crystal  symmetry  theory  result
YMnAl  Imma, #74  r²SCAN  ε″ (interband, 0.5 eV) 50; ε″ (interband, 0.75 eV) 35; ε″ (interband, 1 eV) 31; ε″ (interband, 1.25 eV) 26; ε″ (interband, 1.5 eV) 24; ε″ (interband, 2 eV) 16
CaRh2Zn2  P4/mbm, #127  r²SCAN  ε″ (interband, 3 eV) 12; ε″ (interband, 5 eV) 6.8
Ca2RhO3  Immm, #71  r²SCAN  ε″ (interband, 3 eV) 1.7; ε″ (interband, 5 eV) 2.8
Sc2CrAuC  P4/mmm, #123  r²SCAN  ε″ (interband, 0.5 eV) 36; ε″ (interband, 0.75 eV) 25; ε″ (interband, 1 eV) 20; ε″ (interband, 1.25 eV) 15; ε″ (interband, 1.5 eV) 14; ε″ (interband, 2 eV) 13
ZrBi4  I-42m  r2SCAN+rVV10  ε″ (interband, 3 eV) 17; ε″ (interband, 5 eV) 8.1
La3Ni4Al7  C2/m  r²SCAN  ε″ (interband, 3 eV) 14; ε″ (interband, 5 eV) 8.9
Zr2Se  Pnnm  r²SCAN  ε″ (interband, 0.5 eV) 60; ε″ (interband, 0.75 eV) 42; ε″ (interband, 1 eV) 32; ε″ (interband, 1.25 eV) 28; ε″ (interband, 1.5 eV) 26; ε″ (interband, 2 eV) 21
Rb3Li2GaF9  P-3m1, #164  r²SCAN  ε″ (interband, 0.5 eV) 4.5; ε″ (interband, 0.75 eV) 2.0; ε″ (interband, 1 eV) 0.48; ε″ (interband, 1.25 eV) 0.29; ε″ (interband, 1.5 eV) 0.11; ε″ (interband, 2 eV) 0.03
Pd7Te3  C2/m, #12  r²SCAN  ε″ (interband, 0.5 eV) 74; ε″ (interband, 0.75 eV) 56; ε″ (interband, 1 eV) 41; ε″ (interband, 1.25 eV) 33; ε″ (interband, 1.5 eV) 24; ε″ (interband, 2 eV) 18
VNiCuZn  P4mm, #99  r²SCAN  ε″ (interband, 0.5 eV) 72; ε″ (interband, 0.75 eV) 52; ε″ (interband, 1 eV) 44; ε″ (interband, 1.25 eV) 35; ε″ (interband, 1.5 eV) 27; ε″ (interband, 2 eV) 20
Be  Im-3m  r²SCAN  ε″ (interband, 0.5 eV) 8.7; ε″ (interband, 0.75 eV) 9.2; ε″ (interband, 1 eV) 8.9; ε″ (interband, 1.25 eV) 8.8; ε″ (interband, 1.5 eV) 8.9; ε″ (interband, 2 eV) 9.7
Zn5In  Cmmm, #65  r²SCAN  ε″ (interband, 3 eV) 8.0; ε″ (interband, 5 eV) 1.1
Ca2Rh3P3  Pmmn, #59  r²SCAN  ε″ (interband, 0.5 eV) 51; ε″ (interband, 0.75 eV) 32; ε″ (interband, 1 eV) 26; ε″ (interband, 1.25 eV) 23; ε″ (interband, 1.5 eV) 21; ε″ (interband, 2 eV) 17
Sc6Sn2Ge  P-62m  r²SCAN  ε″ (interband, 0.5 eV) 31; ε″ (interband, 0.75 eV) 21; ε″ (interband, 1 eV) 16; ε″ (interband, 1.25 eV) 15; ε″ (interband, 1.5 eV) 17; ε″ (interband, 2 eV) 17
CaRuZn3  Cmcm  r²SCAN  ε″ (interband, 0.5 eV) 71; ε″ (interband, 0.75 eV) 44; ε″ (interband, 1 eV) 40; ε″ (interband, 1.25 eV) 30; ε″ (interband, 1.5 eV) 24; ε″ (interband, 2 eV) 20
La2Ni3Sb4  P-4m2  r²SCAN  ε″ (interband, 3 eV) 11; ε″ (interband, 5 eV) 11
SrPd2Ge  P63/mmc, #194  r²SCAN  ε″ (interband, 3 eV) 4.4; ε″ (interband, 5 eV) 5.6
La5In4Ga  P4/mmm  r²SCAN  ε″ (interband, 3 eV) 9.3; ε″ (interband, 5 eV) 5.6
Zr10Sn3Sb3  P-62m, #189  r²SCAN  ε″ (interband, 3 eV) 11; ε″ (interband, 5 eV) 11
MgAg6Sn2  P42/mnm, #136  r²SCAN  ε″ (interband, 0.5 eV) 102; ε″ (interband, 0.75 eV) 66; ε″ (interband, 1 eV) 48; ε″ (interband, 1.25 eV) 32; ε″ (interband, 1.5 eV) 28; ε″ (interband, 2 eV) 18
Sc2Cu4Ga3  Cmce, #64  r²SCAN  ε″ (interband, 0.5 eV) 121; ε″ (interband, 0.75 eV) 72; ε″ (interband, 1 eV) 42; ε″ (interband, 1.25 eV) 29; ε″ (interband, 1.5 eV) 19; ε″ (interband, 2 eV) 12
SrZrPt2  P4/mmm  r²SCAN  ε″ (interband, 0.5 eV) 25; ε″ (interband, 0.75 eV) 38; ε″ (interband, 1 eV) 45; ε″ (interband, 1.25 eV) 19; ε″ (interband, 1.5 eV) 14; ε″ (interband, 2 eV) 13
MgAg14Sn  P4/mmm, #123  r²SCAN  ε″ (interband, 3 eV) 4.2; ε″ (interband, 5 eV) 3.5
Zr8Si  I4/mmm, #139  r²SCAN  ε″ (interband, 3 eV) 16; ε″ (interband, 5 eV) 8.7
Mg5GaSn4  P4/mmm, #123  r²SCAN  ε″ (interband, 3 eV) 11; ε″ (interband, 5 eV) 2.0
Mg8IrBi2  C2/m, #12  r²SCAN  ε″ (interband, 3 eV) 17; ε″ (interband, 5 eV) 4.9
Pt2Si3  P63/mmc, #194  r²SCAN  ε″ (interband, 0.5 eV) 16; ε″ (interband, 0.75 eV) 27; ε″ (interband, 1 eV) 25; ε″ (interband, 1.25 eV) 17; ε″ (interband, 1.5 eV) 13; ε″ (interband, 2 eV) 12
La2Au3GaAl4  P-4m2, #115  r²SCAN  ε″ (interband, 3 eV) 12; ε″ (interband, 5 eV) 7.9
Zn11Sn  I41/amd  r²SCAN  ε″ (interband, 3 eV) 10; ε″ (interband, 5 eV) 1.8
Ag7Al3  Pmm2, #25  r²SCAN  ε″ (interband, 0.5 eV) 156; ε″ (interband, 0.75 eV) 105; ε″ (interband, 1 eV) 56; ε″ (interband, 1.25 eV) 30; ε″ (interband, 1.5 eV) 24; ε″ (interband, 2 eV) 18
Sc2MoB6  P6/mmm  r²SCAN  ε″ (interband, 3 eV) 12; ε″ (interband, 5 eV) 9.5
HfCoNiPt  Pmmm, #47  r²SCAN  ε″ (interband, 0.5 eV) 19; ε″ (interband, 0.75 eV) 20; ε″ (interband, 1 eV) 21; ε″ (interband, 1.25 eV) 23; ε″ (interband, 1.5 eV) 25; ε″ (interband, 2 eV) 37